Computed values

zinc-blende ZnS (space group F$\bar{4}$3m, #216), -1.5% biaxial strain in the (001) plane
functional: TPSS
hole mass (harmonic mean over directions): 0.393 m_e
energy relative to the unstrained cell: 4.340 meV/atom
mean in-plane stress, positive in tension: -1.341 GPa
measured: unstrained ZnS (zincblende, F-43m): hole mass = 0.59 m_e (300 K)

rhombohedral RhAgO$_{2}$ (space group R$\bar{3}$m, #166), on the lattice of NaRhO2
functional: mBJ
hole mass (harmonic mean over directions): 3.415 m_e

orthorhombic BaBr2 (space group Pnma)
functional: DFT-PBEsol
remark: doubtful
hole mass (harmonic mean over directions): 0.878 m_e

CdZnS2 (space group P-4m2)
functional: MS2
hole mass (harmonic mean over directions): 0.373 m_e

Cu4Br3Cl (space group P-43m)
functional: GFN1-xTB (tight binding)
hole mass (harmonic mean over directions): 2.126 m_e
shear modulus (Hill average): 11.75 GPa
Young's modulus (Hill average): 32.81 GPa
highest zone-centre vibration of the computed cell: 236.2 cm⁻¹
energy of mixing from CuBr and CuCl in the F-43m structure: -2.856 meV/atom
Poisson's ratio (Hill average): 0.397

3C-SiC (space group F$\bar{4}$3m, #216), +3% biaxial strain in the (110) plane, other dimensions held
functional: GFN1-xTB (tight binding)
hole mass (harmonic mean over directions): 0.741 m_e
energy relative to the unstrained cell: 30.45 meV/atom
mean in-plane stress, positive in tension: 13.54 GPa
measured: unstrained SiC (3C, F-43m): hole mass = 0.45 m_e

tetragonal CaSr$_{2}$NSb (space group P4/mmm, #123)
functional: LAK
hole mass (harmonic mean over directions): 0.228 m_e

rhombohedral AlInO$_{3}$ (space group R3m, #160), +2.4% biaxial strain in the (0001) plane, other dimensions held
functional: DFT-PBE
remark: doubtful
hole mass (harmonic mean over directions): 1.749 m_e

Al2AsSb (space group P-4m2), +0.75% biaxial strain in the (001) plane
functional: DFT (LDA)
hole mass (harmonic mean over directions): 0.174 m_e

rock-salt RbF (space group Fm-3m)
functional: DFT-PBE
remark: doubtful
hole mass (harmonic mean over directions): 3.260 m_e

beta-cristobalite SiO$_{2}$ (space group I$\bar{4}$2d, #122)
functional: DFT-PBEsol
hole mass (harmonic mean over directions): 3.149 m_e
shear modulus (Hill average): 28.21 GPa
Young's modulus (Hill average): 59.06 GPa
elastic constant C11: 82.02 GPa
elastic constant C12: -41.69 GPa
measured: SiO2 (amorphous, fused silica): shear modulus = 31.2 GPa (listed as c44 of the isotropic solid); SiO2 (amorphous, vitreous silica): Young's modulus = 72 GPa

CuAu-ordered Ga$_{0.5}$Al$_{0.5}$N
functional: TPSS
hole mass (harmonic mean over directions): 0.492 m_e

rhombohedral InNaO$_{2}$ (space group R$\bar{3}$m, #166), +1% uniaxial strain along [0001]
functional: DFT (LDA)
remark: doubtful
hole mass (harmonic mean over directions): 1.466 m_e

α-CaF$_{2}$, at 10 GPa
functional: DFT-PBEsol
hole mass (harmonic mean over directions): 1.750 m_e

antifluorite Na$_{2}$O, -3% uniaxial strain along [001]
functional: optB88-vdW
remark: doubtful
hole mass (harmonic mean over directions): 1.391 m_e

trigonal AlBP$_{2}$ (space group P3m1, #156), +1% biaxial strain in the (11-20) plane
functional: DFT-r2SCAN
hole mass (harmonic mean over directions): 0.407 m_e